Simulation summary

Task: estimate the HSE06 result for Si-site P in Na2Ca3Si6O16 [No. 2] (2i Wyckoff site with reduced coordinates (0.29, 0.92, 0.65)).
Answer: ε(1+/1-) − E_v 5.06 eV and E_c − ε(1+/1-) 1.03 eV

Task: estimate the HSE06 result for a (010) slab of Cu2ZnGeSe2S2 [No. 42] (terminated by ZnGeS2 over Cu2Se2, from the bulk band edges).
Answer: E_vac − E_VBM 5.67 eV

Task: estimate the r²SCAN result for the (103) surface of NdFe2Si2 [I4/mmm] (ending in Fe over Si) (remark: 4f moments left out).
Answer: site-projected magnetic moment of the outermost Fe atoms 2.60 μB

Task: estimate the r²SCAN with HSE06 band edges result for Sn on Pt's site in Ca2PtSnO6 [P21/c] (remark: Its formation energy is below zero at every Fermi level, so either the crystal takes up this defect in bulk, or a competing phase that would limit it isn't listed).
Answer: number of unpaired electrons per defect of charge +1 1 and number of unpaired electrons per defect of charge 0 0.00

Task: estimate the r²SCAN+rVV10 with HSE06 band edges result for a vacancy on the Cl sublattice in ThCl4 [No. 141] (optimal growth conditions for forming the defect) (remark: further charges may be stable).
Answer: formation energy at the VBM for charge state +1 -3.19 eV and formation energy at the VBM for charge state 0 0.89 eV

Task: estimate the r²SCAN result for a (20-1) slab of Ba2Mg3Si4 [No. 12] (terminated by Mg over Si and 2 Si).
Answer: isotropic surface stress f (tensile positive) 0.8 N/m

Q: What does RPA+ on HSE06's orbitals give for migration of the Sc_{La}–V_{La} pair in hexagonal La2O3 (triply negative) (remark: this method missed its lab check)?
A: The migration energy barrier E_m within the (0 0 1) plane is 1.95 eV.

Task: estimate the r²SCAN result for a neutral vacancy on the Ga sublattice in Sc7Ga2Te2 [No. 44] (Ga-rich conditions).
Answer: E_f (unrelaxed) 3.06 eV and ΔM_net 0.6 μB

Q: What does r²SCAN give for a (110) slab of GdIn3 [No. 221] (terminated by 2 In over GdIn and, on the other side, terminated by GdIn over 2 In)?
A: The γ_avg is 0.93 J m-2 and the mean tensile surface stress averaged over in-plane directions is 0.9 N/m.

Task: estimate the r²SCAN result for the (P_Zr + Zr_P) defect complex in ZrP2 [No. 62] (charge: 0).
Answer: antisite pair formation energy (nearby sites) 3.33 eV

Q: What does r²SCAN give for a (010) slab of BaTa2O6 [No. 55] (terminated by half a layer of Ba over O)?
A: The outward displacement of the outermost Ba atoms relative to the slab centre is -0.58 angstrom.

Q: What does r²SCAN give for a (10-11) slab of Ti2Ru3As2 [No. 160] (terminated by half a layer of As over Ru, Ti, Ru, As and Ru)?
A: The vacuum work function is 4.14 eV.

Q: What does r²SCAN give for aluminum dissolved at low concentration in Sc3S4 [No. 12] (remark: it replaces Sc; with a chemical potential of -2.62 eV for the replaced atom)?
A: The heat of solution ΔH_sol from the pure element is 0.41 eV.

Task: estimate the r²SCAN result for the (110) surface of LuCu2O4 [C2/c] (ending in half a plane of Cu over LuO).
Answer: isotropic surface stress f (tensile positive) 0.1 N/m

Task: estimate the HSE06 result for a (101) slab of AgZn2AlTe4 [No. 121] (terminated by half a layer of Ag over Te, from the bulk band edges).
Answer: electron affinity 3.49 eV

Q: What does HSE06 give for Hg-site Ni in HgBeSe2 [No. 33]?
A: The ε(0/1-) − E_v is 1.51 eV and the E_c − ε(0/1-) is 0.40 eV.